First-principles data

manganese iodate (space group P21, no. 4) by r2SCAN+U+V (U and V by linear response) → energy gap at the r²SCAN+U+V level 3.41 eV
rubidium nickel palladium fluoride (Rb2NiPdF6) (space group P4/mmm, no. 123), element: Pd by r2SCAN+U+V (U and V by linear response) → energy gap at the r²SCAN+U+V level 4.86 eV
FeGe2S5 (space group C2221, no. 20), element: Fe by r2SCAN+U+V (U and V by linear response) → energy gap at the r²SCAN+U+V level 2.90 eV
Cu2Ni2MnF10 (space group P21/c), element: Cu by r2SCAN+U+V (U and V by linear response) → energy gap at the r²SCAN+U+V level 3.80 eV
vanadium(III) oxyfluoride (space group P41212, no. 92), element: V by r2SCAN+U+V (U and V by linear response) → energy gap at the r²SCAN+U+V level 3.93 eV
CoF3 (space group C2/c), element: Co by r2SCAN+U+V (U and V by linear response) → energy gap at the r²SCAN+U+V level 4.13 eV
Mg2NiMn3O8 (space group C2/m), element: Mn by r2SCAN+U+V (U and V by linear response) → energy gap at the r²SCAN+U+V level 0.88 eV
szomolnokite (FeSO4·H2O) (space group C2/c), element: Fe by r2SCAN+U+V (U and V by linear response) → energy gap at the r²SCAN+U+V level 5.68 eV
thallium manganese scandium selenide (TlMn2ScSe4) (space group P-3m1, no. 164), element: Mn by r2SCAN+U+V (U and V by linear response) → energy gap at the r²SCAN+U+V level 1.88 eV
KMo2F7 (space group Fm-3m), element: Mo by r2SCAN+U+V (U and V by linear response) → energy gap at the r²SCAN+U+V level 2.56 eV